First-principles data

formula & space group & case & theory & remark & result \\
\hline
bare Ru(0001) & - & C atom (bonded to H, 2 C and Ru; one of 5 alike) of intact adsorbed Ru(EtCp)2, coverage 0.99 per nm² & PBEsol ΔSCF on r²SCAN+rVV10 geometries & not checked against measurements; at best metastable, as a reacted form is lower; the hole is probably overscreened in this small cell; a charge-transfer final state, so the main line may lie higher & core-level C 1s binding-energy shift (relative to C bonded to H, 2 C and Ru in gaseous Ru(EtCp)2, 1.43, 1.43 and 2.18 Å from its heavy neighbours, after adding the adsorbate-free surface's work function) 0.43 eV \\
OH-terminated a-MoO$_3$ (4.1 OH/nm²) as a model for molybdenum native oxide & - & reaction MoCp2H2 → MoH(C5H5)2* + H* (MoCp2H2 = bis(cyclopentadienyl)dihydridomolybdenum), supercell area of 1.46 nm² & rev-vdW-DF2//r²SCAN+rVV10 & not checked against measurements; one patch of a glass that a learned potential made & reaction energy (from the separated reactants to the adsorbed products) -0.81 eV \\
amorphous InGaZnO$_4$ with a low mass density of 5.24 g cm⁻³ & - & O atom (bonded to 1 In and 2 Ga; 3.40 Å from the defect) at an O vacancy holding two H (charge +2; as one H on metal and a hydroxyl; the missing O was bonded to 2 Ga and 1 Zn; nearest metals Ga at 1.9 Å, Ga at 1.9 Å, Zn at 2.6 Å, In at 3.6 Å and Ga at 3.8 Å) & HSE06 on r²SCAN geometries & such values missed their lab check; a learned potential made the glass & quadrupole coupling C_Q of ¹⁷O 3.24 MHz \\
amorphous SiO2 with 4.1 OH per nm² & - & reaction Ru(tmm)(CO)3 → Ru(tmm)(CO)2* + CO (Ru(tmm)(CO)3 = tricarbonyl(trimethylenemethane)ruthenium) at a full inhibitor layer of benzotriazole (bound by benzotriazole + OH* → C6H4N3* + H2O; 2.1 per nm²), less one molecule per cell,, 1.45 nm² cell, gas at 10 Pa & transition-state theory on optB88-vdW//r²SCAN+rVV10 & not checked against measurements; a lower path may exist; from a constrained structure, not a true saddle; one patch of a glass that a learned potential made; the reference layer relaxed to a lower form; the slab has a lower form; with estimated vibrations & log10 of the net rate per site in s⁻¹, ignoring competing reactions (150 °C) -16.4; log10 of the net rate per site in s⁻¹, ignoring competing reactions (250 °C) -13.6; log10 of the net rate per site in s⁻¹, ignoring competing reactions (350 °C) -11.7 \\
amorphous ternary oxide containing indium and zinc in a mole ratio of 1 to 5 & - & Zn atom (bonded to 4 O; 2.83 Å from the defect) at interstitial H (charge +1; as a hydroxyl; nearest metals Zn at 2.5 Å, Zn at 2.5 Å, Zn at 2.6 Å, Zn at 2.7 Å and Zn at 2.8 Å) & r2SCAN & not checked against measurements; a learned potential made the glass; includes a lasting rearrangement of the glass; without the cell's charged background, about 0.2 eV higher per unit of positive charge; with the core hole its sign may differ & initial-state Zn 1s binding-energy shift (relative to its element's mean in the defect-free film) 0.17 eV; initial-state Zn 1s binding-energy shift (relative to the same atom without the defect) 0.03 eV \\
wurtzite Al$_{0.75}$Sc$_{0.25}$N alloyed with In at 2.08% of the cation sites & - & zero pressure, one Al$_{35}$Sc$_{12}$InN$_{48}$ SQS, single-domain state & HSE06 & not checked against measurements & elastic constant C11 330 GPa; elastic constant C12 146 GPa; elastic constant C13 128 GPa; elastic constant C33 251 GPa; elastic constant C44 105 GPa \\
non-crystalline In–Ga–Zn oxide with [In]:[Ga]:[Zn] = 2:2:1 & - & O atom (of a hydroxyl; neighbours Ga at 2.02 Å (which has 5 O), Zn at 2.07 Å (4 O), In at 2.48 Å (6 O); H at 0.979 Å; 0.98 Å from the defect) at interstitial H (charge +1; as a hydroxyl; nearest metals Ga at 2.5 Å, Zn at 2.6 Å, In at 2.8 Å, In at 2.8 Å and In at 3.0 Å) & LAK ΔSCF on r²SCAN geometries & a learned potential made the glass; without the cell's charged background, about 0.2 eV higher per unit of positive charge & core-level O 1s binding-energy shift (relative to its element's mean in the defect-free film) 1.84 eV \\
monoclinic hafnium oxide & P2$_1$/c & defect pair of hafnium-site lanthanum and an oxygen vacancy, charge +2, spin 1/2, on the O site with 3 Hf at a mean 2.08 Å, about C1 symmetry, nucleus: La with 8 O at 2.22 to 3.26 Å, part of the defect, 3.26 Å from the atom with the most spin & DD-PBE0 on HSE06 geometries & - & net spin on the atom (in its Voronoi cell) -0.004 electrons \\
N on O's site in amorphous In-Zn oxide (In:Zn = 1:2) & - & charge -1, as a nitride ion, with N bonded to In at 2.08 Å, In at 2.10 Å, In at 2.19 Å, In at 2.20 Å & r2SCAN & a learned potential made the glass & highest harmonic wavenumber of the defect's atoms, with the host held 641 cm-1; Bader charge of that N -1.52 e \\
non-crystalline In–Ga–Zn oxide with [In]:[Ga]:[Zn] = 10:1:1 & - & O atom (of a hydroxyl; neighbours In at 2.17 Å (which has 5 O), In at 2.20 Å (6 O), In at 2.31 Å (6 O); H at 0.971 Å; 0.97 Å from the defect) at interstitial H (charge -1; as a hydroxyl; nearest metals In at 2.5 Å, In at 2.6 Å, In at 2.8 Å, In at 2.8 Å and Zn at 3.4 Å) & LAK ΔSCF on r²SCAN geometries & a learned potential made the glass; it may ionize in a larger cell; metals trap two of the electrons, and in HSE06 such forms are almost never as stable as charge +1; without the cell's charged background, about 0.2 eV higher per unit of positive charge & core-level O 1s binding-energy shift (relative to its element's mean in the defect-free film) 2.10 eV \\
the first intermediate in the aqueous cleavage of the Si-N bond of Si(OH)3-NH2 (a cluster model of silicon nitride) by water (helped by H2SO4) & - & 3 further explicit waters, etchant at 1 mol/L, its parts already together, associative path; at this point: adduct & B3LYP-D4/C-PCM & - & Si-N distance (bond to the leaving group) 1.927 Å \\
amorphous In-Ga-Zn oxide (In:Ga:Zn = 4:1:1) & - & O atom (bonded to 3 In and 1 Ga; 3.88 Å from the defect) at interstitial H (charge -1; as a hydroxyl; nearest metals Ga at 2.5 Å, In at 2.6 Å, In at 2.7 Å, Ga at 2.8 Å and In at 3.1 Å) & r2SCAN & not checked against measurements; a learned potential made the glass; metals trap two of the electrons, and in HSE06 such forms are almost never as stable as charge +1; includes a lasting rearrangement of the glass; without the cell's charged background, about 0.2 eV higher per unit of positive charge; with the core hole its sign may differ & initial-state O 1s binding-energy shift (relative to its element's mean in the defect-free film) 0.30 eV; initial-state O 1s binding-energy shift (relative to the same atom without the defect) 0.33 eV \\
C$_2$H$_6$ on the hydroxylated (001) facet of anatase-phase TiO$_2$ carrying 4.7 terminal OH groups per nm² & - & adsorbed as the whole molecule, 0.78 per square nanometre & r²SCAN+rVV10 & the real surface's reconstruction is left out & deformation energy of the surface 0.01 eV; deformation energy of the adsorbate 0.00 eV; interaction energy of the deformed adsorbate and surface -0.28 eV; nonlocal dispersion term of the adsorption energy -0.16 eV \\
P4mm PbTiO$_3$(001) ferroelectric capacitor with SrO-terminated SrRuO$_3$(001) top and bottom electrodes in short circuit & - & 17 cation planes thick, ending in TiO2, cubic perovskite SrRuO3 strained to fit the film, abrupt single-domain model, with Hf in place of all the outermost cations at its top interface, polarized away from the top interface, planes counted from the interface that the polarization points away from & r²SCAN+rVV10 & not checked against measurements & out-of-plane polar cation-anion offset in cation plane 7 0.24 Å; out-of-plane polar cation-anion offset in cation plane 8 0.29 Å; out-of-plane polar cation-anion offset in cation plane 9 0.24 Å; out-of-plane polar cation-anion offset in cation plane 10 0.29 Å; out-of-plane polar cation-anion offset in cation plane 11 0.24 Å; out-of-plane polar cation-anion offset in cation plane 12 0.29 Å \\
Al(CH$_3$CH(CH$_2$)CH$_3$)2I* → Al(CH$_3$CH(CH$_2$)CH$_3$)I* + CH$_3$CH(CH$_2$)CH$_3$* on the Al/Sc-terminated Al$_3$Sc(111) surface & - & - & r²SCAN+rVV10//rev-vdW-DF2 & this method puts whole depositions too far uphill; an adsorbate has partly split & reaction energy (each species adsorbed separately) -0.09 eV \\
gas-phase dissociative electron attachment e⁻ + TeCl(NHMe) → TeCl + NHMe⁻ & - & - & PBE0-D3(BJ)//ωB97X-D3(BJ) & not checked against measurements & thermochemical threshold energy at 0 K 1.86 eV \\